[PET-OMat-S (machine-learned potential)] Ir2 P2 Sr1 [P3₂], Ru_Ir (site 1 of 2), 1 in 18: substitution energy = -0.05 eV
[N12] Bi1 Ga1 Pt5 [P4/mmm], Ag_Bi, 1 in 4 (remark: doubtful: it includes the strain energy of another functional's geometry): substitution energy = 1.23 eV
[hybrid DFT (HSE06)] MoRuCoAl9 [R3], Au substituting for Co, 1 in 4 (remark: doubtful: the cells may be in different spin or electronic states, so their differences needn't come from the stated change): substitution energy = -0.43 eV
[vdW-DF3-opt1] ordered W₀.₅Mo₀.₅CuAl₄ [P312], Ga_Al (next to 6 Al, 3 Cu and 3 W), 1 in 24 (remark: doubtful: it includes the strain energy of another functional's geometry): substitution energy = 0.24 eV
[DFT (r2SCAN)] Ga6 P5 Sb1 [Cm], Cd_Ga (site 1 of 4), 1 in 18: substitution energy = 1.17 eV
[DFT (r2SCAN)] As1 Ge2 La4 [I4̄2d], Si_As, 1 in 4: substitution energy = 1.80 eV
[SevenNet-l3i5 (machine-learned potential)] RuAl2 [Fddd], Tc substituting for Ru, 1 in 8: substitution energy = 0.72 eV
[PET-OMat-S (machine-learned potential)] Co1 Pd1 Pt1 V1 [I4̄m2], Ir_Co, 1 in 8: substitution energy = -0.30 eV